{"formula": "TbLu3C2F2", "sg": "R3m", "xc": "r2SCAN", "ρ [g/cm3]": 9.19, "electronic density of states at the Fermi level N(EF) [per eV per atom]": 0.212}
{"formula": "LaRhIn5", "sg": "P4/mmm", "xc": "PBE", "ρ [g/cm3]": 7.82, "E_compound − E_competing phases [meV/atom]": -22, "cohesive energy Ec [eV/atom]": 3.54, "electronic density of states at the Fermi level N(EF) [per eV per atom]": 0.37}
{"formula": "HfMoO4(TeO3)", "sg": "P2_1/m", "xc": "r2SCAN+D4", "ρ [g/cm3]": 4.93, "E_compound − E_competing phases [meV/atom]": 26}
{"formula": "La2Te3", "sg": "Fddd", "case": "without spin polarization", "experimental value": "La2Te3 (I-43d): cohesive energy = 4.76 eV per atom (heats of formation); La2Te3 (Th3P4-defect structure, I-43d): density = 6.6 g/cm³", "xc": "PBE", "ρ [g/cm3]": 5.21, "cohesive energy Ec [eV/atom]": 4.70}
{"formula": "pilsenite (Bi4Te3)", "experimental value": "density = 8.45 g/cm³ (pilsenite)", "xc": "PBE", "ρ [g/cm3]": 8.09, "E_compound − E_competing phases [meV/atom]": -8, "cohesive energy Ec [eV/atom]": 2.66, "electronic density of states at the Fermi level N(EF) [per eV per atom]": 0.026}
{"formula": "Mn2FeGe", "sg": "P4/mmm", "xc": "r2SCAN", "ρ [g/cm3]": 7.53, "E_compound − E_competing phases [meV/atom]": 28, "cohesive energy Ec [eV/atom]": 3.86, "electronic density of states at the Fermi level N(EF) [per eV per atom]": 0.59}
{"formula": "CsSrInSe3", "sg": "Cmcm", "xc": "PBE", "ρ [g/cm3]": 4.22, "E_compound − E_competing phases [meV/atom]": 34, "cohesive energy Ec [eV/atom]": 3.38}
{"formula": "MgMnTe2", "sg": "Imm2", "xc": "r2SCAN+rVV10", "ρ [g/cm3]": 5.52, "E_compound − E_competing phases [meV/atom]": 28, "cohesive energy Ec [eV/atom]": 3.34}
{"formula": "Ca2Eu2Sb2O", "sg": "I4/mmm", "xc": "PBE", "ρ [g/cm3]": 5.52, "E_compound − E_competing phases [meV/atom]": 54, "cohesive energy Ec [eV/atom]": 3.88, "electronic density of states at the Fermi level N(EF) [per eV per atom]": 0.19}
{"formula": "PtSnSe", "sg": "Pmn2_1", "xc": "PBE", "ρ [g/cm3]": 9.74, "E_compound − E_competing phases [meV/atom]": 15, "cohesive energy Ec [eV/atom]": 4.32, "electronic density of states at the Fermi level N(EF) [per eV per atom]": 0.106}
{"formula": "TiMnFe4Si2", "sg": "P4/mmm", "xc": "r2SCAN", "ρ [g/cm3]": 7.23, "cohesive energy Ec [eV/atom]": 4.82, "electronic density of states at the Fermi level N(EF) [per eV per atom]": 0.554}
{"formula": "Sn", "sg": "P43212", "experimental value": "Sn (A5, I41/amd): density = 7.3 g/cm³ (298 K); Sn (white tin, I41/amd): cohesive energy = 3.13 eV per atom (heat of sublimation)", "xc": "PBE", "ρ [g/cm3]": 6.26, "E_compound − E_competing phases [meV/atom]": 63, "cohesive energy Ec [eV/atom]": 3.11, "electronic density of states at the Fermi level N(EF) [per eV per atom]": 0.03}
{"formula": "NiMnI2", "sg": "R3m", "xc": "r2SCAN", "ρ [g/cm3]": 5.20, "E_compound − E_competing phases [meV/atom]": 299, "cohesive energy Ec [eV/atom]": 2.92}
{"formula": "LiAgO2", "sg": "Pmmm", "xc": "r2SCAN", "ρ [g/cm3]": 5.03, "cohesive energy Ec [eV/atom]": 3.34}
{"formula": "GdRhTl5", "sg": "P4/mmm", "xc": "r2SCAN", "ρ [g/cm3]": 12.20, "E_compound − E_competing phases [meV/atom]": 49, "cohesive energy Ec [eV/atom]": 3.05, "electronic density of states at the Fermi level N(EF) [per eV per atom]": 0.38}
{"formula": "CsUF6", "sg": "R-3", "xc": "r2SCAN", "ρ [g/cm3]": 5.23, "E_compound − E_competing phases [meV/atom]": -66, "cohesive energy Ec [eV/atom]": 5.16}
{"formula": "Ba2GaNbO6", "sg": "Fm-3m", "xc": "r2SCAN", "ρ [g/cm3]": 6.75, "E_compound − E_competing phases [meV/atom]": -5, "cohesive energy Ec [eV/atom]": 5.98}
{"formula": "Cs2ZnMnF6", "sg": "Fm-3m", "xc": "r2SCAN", "ρ [g/cm3]": 5.34, "E_compound − E_competing phases [meV/atom]": 16, "cohesive energy Ec [eV/atom]": 4.00}
{"formula": "K2NiPtF6", "sg": "Fm-3m", "xc": "PBE", "ρ [g/cm3]": 4.91, "E_compound − E_competing phases [meV/atom]": 203, "cohesive energy Ec [eV/atom]": 3.77}
{"formula": "NaGaH4", "sg": "C2221", "xc": "r2SCAN", "ρ [g/cm3]": 2.06, "E_compound − E_competing phases [meV/atom]": 10, "cohesive energy Ec [eV/atom]": 2.36}
{"formula": "CuAl2Cl7", "sg": "P-42_1m", "xc": "r2SCAN+rVV10", "ρ [g/cm3]": 2.19, "E_compound − E_competing phases [meV/atom]": 63, "cohesive energy Ec [eV/atom]": 3.63}
{"formula": "Li4CuZnO4", "sg": "Pmm2", "xc": "r2SCAN", "ρ [g/cm3]": 3.87}
{"formula": "W3GeSi5", "sg": "I4mm", "xc": "r2SCAN", "ρ [g/cm3]": 10.31, "E_compound − E_competing phases [meV/atom]": 33, "cohesive energy Ec [eV/atom]": 5.91, "electronic density of states at the Fermi level N(EF) [per eV per atom]": 0.07}
{"formula": "AuIrTeBr2", "sg": "P2_1/m", "xc": "r2SCAN+rVV10", "ρ [g/cm3]": 8.07, "cohesive energy Ec [eV/atom]": 3.63}
{"formula": "Ba2Cu(PO4)2", "sg": "C2/m", "xc": "r2SCAN", "ρ [g/cm3]": 4.21, "E_compound − E_competing phases [meV/atom]": -12, "cohesive energy Ec [eV/atom]": 5.56}
{"formula": "MnPdPt", "sg": "P4/mmm", "xc": "r2SCAN", "ρ [g/cm3]": 13.36, "E_compound − E_competing phases [meV/atom]": 54, "cohesive energy Ec [eV/atom]": 4.81, "electronic density of states at the Fermi level N(EF) [per eV per atom]": 0.27}
{"formula": "α-TiCl3", "experimental value": "density = 2.66 g/cm³ (α, 293 K, pycnometry); TiCl3 (phase not stated): cohesive energy = 3.93 eV per atom (heats of formation)", "xc": "r2SCAN+rVV10", "ρ [g/cm3]": 2.73, "E_compound − E_competing phases [meV/atom]": -73, "cohesive energy Ec [eV/atom]": 4.20}
{"formula": "LiOH·2H2O", "sg": "Pm", "xc": "r2SCAN+rVV10", "ρ [g/cm3]": 1.41, "E_compound − E_competing phases [meV/atom]": 38, "cohesive energy Ec [eV/atom]": 3.67}
{"formula": "Ni2HfO4", "sg": "I4_1/a", "xc": "r2SCAN", "ρ [g/cm3]": 8.90, "E_compound − E_competing phases [meV/atom]": 124, "cohesive energy Ec [eV/atom]": 6.03}
{"formula": "Ba2CoGeO6", "sg": "C2", "xc": "r2SCAN+U", "ρ [g/cm3]": 6.07}
{"formula": "pyrochlore Lu2V2O7", "xc": "r2SCAN+U", "ρ [g/cm3]": 7.71}
{"formula": "AcOF", "sg": "P4/nmm", "experimental value": "AcOF (Fm-3m): density = 8.28 g/cm³ (298 K)", "xc": "r2SCAN", "ρ [g/cm3]": 8.08, "E_compound − E_competing phases [meV/atom]": -59, "cohesive energy Ec [eV/atom]": 6.55}